We ran r²SCAN on Mg5ZnO6 (space group P31m) and found that its orientation-averaged phonon thermal conductivity at 300 K is 35.34 W m-1 K-1, its κph(300 K) perpendicular to the c axis is 31.61 W m-1 K-1, its κL,c(300 K) is 42.81 W m-1 K-1 and its average lattice thermal conductivity of the isotopically pure crystal at 300 K is 37.83 W m-1 K-1.
We ran r2SCAN+SOC on BaSr2Y (space group P4/mmm) and found that its density of states within about 0.2 eV of the Fermi energy is 1.253 states/eV per atom and its average electron speed at the Fermi level is 1.867 10⁵ m/s.
When Fe5Ir (space group C2/m) is calculated with optB86b-vdW (remark: doubtful: it includes the strain energy of another functional's geometry), the E_f is 0.00 eV/atom.
We ran PBEsol on D019 Mn3Ge (+1.6% (0001) biaxial strain) (remark: without LO-TO splitting) and found that its highest optical phonon frequency at Γ is 314 cm^-1.
We ran PBEsol on TbRu2B2 (space group I4/mmm) (-1% axial strain in the [110] direction) and found that its total magnetic moment per atom is 1.23 μ_B/atom.
When WGa2 (space group Cmcm) is calculated with HSE12s, the density of states within about 0.2 eV of the Fermi energy is 0.163 states/eV per atom, the G_Hill is 120.0 GPa, the Young's modulus E in the Hill approximation is 295.4 GPa, the Poisson's ratio (Hill) is 0.231, the longitudinal acoustic velocity (polycrystalline average) is 5.368 km s⁻¹ and the S-wave velocity of the polycrystalline material is 3.176 km s⁻¹.
When Sc4S3O4 (space group Amm2) is calculated with SCAN+rVV10, the average volume per atom is 14.1 Å3/atom.
When PtCu3 (space group P63/mmc) is calculated with PET-OMAD-S (machine-learned potential) (remark: without LO-TO splitting), the highest optical phonon frequency at Γ is 253 cm^-1.
We ran PBEsol on CaAl2Te4 (space group P4/nbm) and found that its direction-averaged hole mass mh (harmonic mean) is 0.452 m_e, its G_Hill is 17.17 GPa, its Young's modulus E in the Hill approximation is 43.40 GPa, its C11 is 41.67 GPa and its C12 is 24.98 GPa.
We ran LDA (VWN) on FeNi2ZnN (space group P4/mmm) and found that its density of states within about 0.2 eV of the Fermi energy is 0.950 states/eV per atom, its spin polarisation in the vicinity of the Fermi level is -5.98 % and its max. atomic spin moment ms is 1.535 Bohr magnetons.
We ran PBEsol on MgYRhCu (space group F-43m) and found that its bulk modulus B is 96 GPa.
We ran r²SCAN on CaAuSb (space group P63mc) (+1.2% uniaxial strain along [1-100]) (remark: without LO-TO splitting) and found that its highest optical phonon frequency at Γ is 211 cm^-1.